Compound; System; Theory; Remark; Mean bond length of peroxide O bound to 3 cations (at the polarization's negative face) [Å]; Mean Bader charge of peroxide O bound to 3 cations (at the polarization's negative face) [e]
a free-standing (011) film of 8 cation layers cut from polar orthorhombic (Pca21) HfO2; polar axis c, with 3 × (O added as a peroxide) on each face per 37 Å² cell; r²SCAN+rVV10; not checked against measurements; 2.23; -0.78